Computed values

Formula & Symmetry & Case & Functional & Energy of cleavage [J m⁻²] \\
\hline
LiScI$_{4}$ & C2/m & two-dimensional structure, 2 monolayers & PET-MAD-S 1.6+D3(BJ) (machine-learned potential) & 0.20 \\
SnZnSSe & P3m1 & two-dimensional structure, 3 monolayers & LDA & 0.32 \\
PtSSe & C2/m & sheet, 4 layers & r2SCAN+D3(BJ) & 0.46 \\
PbCdI4 (lead cadmium iodide) & C2/m & sheet, 1-layer & rVV10 & 0.26 \\
In$_{3}$GaTeSe$_{3}$ & Pm & two-dimensional structure, layer number N = 1 & PET-OMat-S+D3(BJ) (machine-learned potential) & 0.30 \\
NbPo2H & R3m & sheet, 3 layers & rVV10 & 0.49 \\
CdCl2-type cobaltous chloride & - & two-dimensional structure, layer number N = 1 & r2SCAN+rVV10 & 0.23 \\
LiYI4 & P2/m & sheet, 1 layer & rev-vdW-DF2 & 0.18 \\